First-principles data

crystal; system; theory; remark; result
amorphous form of In₂O₃; In atom (bonded to 5 O at 2.04 to 2.22 Å), defect-free, quenched sample 7; r2SCAN with semicore states; "such values missed their lab check, which had only other elements; a learned potential made the glass"; indium-115 quadrupolar coupling C_Q -181 MHz
a-In-Zn-O (cation ratio In:Zn = 5:1); "In atom (neighbours O at 2.08, 2.13, 2.17 and 2.20 Å; H at 1.86 Å; nearest metal In at 3.15 Å; 1.86 Å from the defect) at an O vacancy holding one H (charge +1; as H on metal; the missing O was bonded to 3 In; nearest metals In at 2.0 Å, In at 2.0 Å, In at 2.2 Å, Zn at 3.3 Å and In at 3.6 Å)"; LAK on r2SCAN geometries; "such values missed their lab check, which had only other elements; a learned potential made the glass"; "indium-115 quadrupolar coupling C_Q 149 MHz; ηQ 0.61"
a-In–Ga–Zn–O with cation ratio In:Ga:Zn = 2:1:2; "In atom (bonded to 6 O; to 5 O without the defect; 2.65 Å from the defect) at interstitial H (charge -1; as a hydroxyl; nearest metals In at 2.7 Å, Zn at 2.7 Å, Zn at 2.7 Å, Ga at 2.9 Å and Zn at 3.0 Å)"; HSE06 on r2SCAN geometries; "such values missed their lab check, which had only other elements; a learned potential made the glass; metals trap two of the electrons, and in HSE06 such forms are almost never as stable as charge +1; includes a lasting rearrangement of the glass"; indium-115 quadrupolar coupling C_Q -208 MHz
a-In-Zn-O (cation ratio In:Zn = 2:1); "In atom (bonded to 6 O; 3.64 Å from the defect) at interstitial H (charge -1; as H on metal; nearest metals Zn at 1.7 Å, In at 2.0 Å, Zn at 2.5 Å, In at 3.1 Å and In at 3.3 Å)"; r²SCAN; "such values missed their lab check, which had only other elements; a learned potential made the glass; usually not the lowest form at this charge; includes a lasting rearrangement of the glass"; "indium-115 quadrupolar coupling C_Q -258 MHz; ηQ 0.82"
a-In–Ga–Zn–O with cation ratio In:Ga:Zn = 10:1:1; "In atom (bonded to 5 O; 3.62 Å from the defect) at an O vacancy with one H 2.7 Å away (charge -1; as H on metal; the missing O was bonded to 3 In; the metals nearest to the vacant site are Ga at 1.6 Å, In at 2.1 Å, In at 2.1 Å, In at 2.2 Å and In at 3.9 Å)"; r²SCAN; "such values missed their lab check, which had only other elements; a learned potential made the glass; it may ionize in a larger cell; metals trap two of the electrons, and in HSE06 such forms are almost never as stable as charge +1"; "indium-115 quadrupolar coupling C_Q 199 MHz; ηQ 0.51"
InGaZnO₄ in a low-density amorphous state at 5.53 g/cm³; "In atom (bonded to 4 O; to 6 O without the defect; 2.31 Å from the defect) at an O vacancy with one H 3.2 Å away (charge -1; as H on metal; the missing O was bonded to 3 In and 1 Ga; the metals nearest to the vacant site are Zn at 1.4 Å, In at 1.8 Å, In at 2.3 Å, Ga at 3.0 Å and Ga at 3.5 Å)"; LAK on r2SCAN geometries; "such values missed their lab check, which had only other elements; a learned potential made the glass; metals trap two of the electrons, and in HSE06 such forms are almost never as stable as charge +1; includes a lasting rearrangement of the glass"; indium-115 quadrupolar coupling C_Q -173 MHz
a-In–Ga–Zn–O with cation ratio In:Ga:Zn = 3:1:1; In atom (bonded to 5 O at 2.03 to 2.35 Å), defect-free, quenched sample 8; LAK on r2SCAN geometries; "such values missed their lab check, which had only other elements; a learned potential made the glass"; indium-115 quadrupolar coupling C_Q 288 MHz
a-In–Ga–Zn–O with cation ratio In:Ga:Zn = 3:2:1; "In atom (bonded to 5 O and 1 H; to 6 O without the defect; 2.24 Å from the defect) at an O vacancy holding one H (charge +1; as H on metal; the missing O was bonded to 4 In; nearest metals In at 2.0 Å, In at 2.2 Å, In at 2.2 Å, In at 2.3 Å and Ga at 3.3 Å)"; LAK on r2SCAN geometries; "such values missed their lab check, which had only other elements; a learned potential made the glass"; indium-115 quadrupolar coupling C_Q 331 MHz
a-In–Ga–Zn–O with cation ratio In:Ga:Zn = 1:2:1; "In atom (bonded to 6 O; to 5 O without the defect; 2.70 Å from the defect) at interstitial H (charge -1; as a hydroxyl; nearest metals In at 2.5 Å, Zn at 2.6 Å, In at 2.7 Å, In at 2.7 Å and Zn at 2.8 Å)"; LAK on r2SCAN geometries; "such values missed their lab check, which had only other elements; a learned potential made the glass; it may ionize in a larger cell; metals trap two of the electrons, and in HSE06 such forms are almost never as stable as charge +1; includes a lasting rearrangement of the glass"; indium-115 quadrupolar coupling C_Q 238 MHz
a-In-Ga-O (cation ratio In:Ga = 3:1); "In atom (with a share of the trapped electrons; neighbours O at 2.23, 2.27, 2.32, 2.35 and 2.39 Å; nearest metal In at 2.86 Å; 1.78 Å from the defect) at an O vacancy with one H 3.2 Å away (charge -1; as H on metal; the missing O was bonded to 4 In; the metals nearest to the vacant site are In at 1.8 Å, In at 1.8 Å, In at 2.4 Å, In at 3.8 Å and In at 3.8 Å)"; HSE06 on r2SCAN geometries; "such values missed their lab check, which had only other elements; a learned potential made the glass; metals trap two of the electrons, and in HSE06 such forms are almost never as stable as charge +1"; "indium-115 quadrupolar coupling C_Q -166 MHz; ηQ 0.74"
a-In-Ga-O (cation ratio In:Ga = 1:2); In atom (bonded to 6 O at 2.08 to 2.25 Å), defect-free, quenched sample 7; r2SCAN with semicore states; "such values missed their lab check, which had only other elements; a learned potential made the glass; the sign means little, as η is near 1"; indium-115 quadrupolar coupling C_Q -247 MHz
amorphous In-Ga-Zn oxide (In:Ga:Zn = 4:1:1); "In atom (with a share of the trapped electrons; neighbours O at 2.10, 2.17, 2.24 and 2.29 Å; nearest metal In at 2.92 Å; 1.67 Å from the defect) at an O vacancy with one H 4.1 Å away (charge -1; as H on metal; the missing O was bonded to 3 In and 1 Ga; the metals nearest to the vacant site are In at 1.6 Å, In at 1.7 Å, In at 2.5 Å, In at 3.3 Å and In at 3.4 Å)"; LAK on r2SCAN geometries; "such values missed their lab check, which had only other elements; a learned potential made the glass; it may ionize in a larger cell; metals trap two of the electrons, and in HSE06 such forms are almost never as stable as charge +1; the sign means little, as η is near 1"; "indium-115 quadrupolar coupling C_Q -255 MHz; ηQ 0.99"